Computed values

When Sn2TiSe4S2 (space group C2/m) is calculated with r²SCAN (remark: doubtful: it includes the strain energy of another functional's geometry), the formation energy per atom is -0.7 eV/atom.